First-principles data

Dy2Ni2Te (P-6m2); r²SCAN; formation energy -0.8 eV/atom
Li4RaSb2 (R-3m, #166); revTPSS; formation energy -0.8 eV/atom
CoPb2I6 (C2/m, #12); MS0 (remark: doubtful: it includes the strain energy of another functional's geometry); formation energy -0.6 eV/atom
Y4Ti4Pb3Ge (I4mm, #107); HSE06 (remark: doubtful); formation energy -0.6 eV/atom
HfTiGa2Sb2 (Imma, #74); PBEsol; formation energy -0.4 eV/atom
WPdSi2 (P4/mmm, #123); PBEsol; formation energy -0.2 eV/atom
silver gallium selenide (AgGaSe2) (Pmn2_1, #31); PET-OMAD-S (machine-learned potential); formation energy -0.3 eV/atom [experimental value: AgGaSe2 (I-42d): formation enthalpy = -239.4 kJ/mol (298 K, EMF)]
Rb2MnCl5Br (I4mm, #107); HSE06; formation energy -1.5 eV/atom
GeSi11 (P3m1, #156); TPSS (remark: doubtful: it includes the strain energy of another functional's geometry); formation energy 0.0 eV/atom
Cu2ZnIn2Se5 (Cm, #8); LDA (remark: doubtful: it includes the strain energy of another functional's geometry); formation energy -0.4 eV/atom
Ba2In3Sn (Cm, #8); PET-OMAD-S (machine-learned potential) (remark: doubtful: it relaxed to a cell whose proportions differ from the given one's by over 8%); formation energy -0.5 eV/atom
Sc3LiAl2 (P4/mmm, #123); r²SCAN; formation energy -0.3 eV/atom
IrIn2 (Fm-3m, #225); RPA@r²SCAN; formation energy -0.2 eV/atom
thortveitite-type magnesium pyrophosphate; TPSS (remark: doubtful: it includes the strain energy of another functional's geometry); formation energy -2.6 eV/atom
Sn3Si5 (R3m, #160); MS-PBEl; formation energy 0.2 eV/atom
HfTa2S5Se (P3m1, #156); r²SCAN+D3(BJ)+SOC; formation energy -1.4 eV/atom
TiZnSi (Cmcm, #63); PET-OMAD-S (machine-learned potential); formation energy -0.4 eV/atom
BaSrAuSb (F-43m, #216); PBEsol+D3(BJ); formation energy -1.0 eV/atom
Mg2ScPd2 (C2/m, #12); MS-B86bl; formation energy -0.6 eV/atom
Pt3In (Cmmm, #65); LDA; formation energy -0.3 eV/atom
Pt2Si3 (P6_3/mmc, #194); rMS-RPBEl; formation energy -0.5 eV/atom
Mn2CoIn (P4mm, #99); AM05 (remark: doubtful); formation energy 0.2 eV/atom
In3AlN3Sb (R3m, #160); SCAN (remark: doubtful: it includes the strain energy of another functional's geometry); formation energy -0.2 eV/atom
MgB2C2 (Pnnm, #58); HSE06; formation energy -0.2 eV/atom
Ti2NbAl9 (P-3m1, #164); r²SCAN; formation energy -0.4 eV/atom
LiCd2AlO4 (I-42m, #121); r²SCAN+D3(BJ)-ATM (remark: doubtful: it includes the strain energy of another functional's geometry); formation energy -2.0 eV/atom
Hf4NiSi (I422, #97); HSE06 (remark: doubtful: it includes the strain energy of another functional's geometry); formation energy -0.5 eV/atom
Mg2Sc6BO (Fm-3m, #225); r²SCAN; formation energy -0.8 eV/atom
Mg3Zn3S2Te4 (P1); r²SCAN+rVV10; formation energy -0.9 eV/atom
CdBe3Te4 (Pmm2); PBEsol; formation energy -0.3 eV/atom
tungsten diboride (WB2) (R-3m, #166); optB88-vdW (remark: doubtful: it includes the strain energy of another functional's geometry); formation energy -0.3 eV/atom
Sn3Si2 (Imm2, #44); PET-OMAD-S (machine-learned potential); formation energy 0.1 eV/atom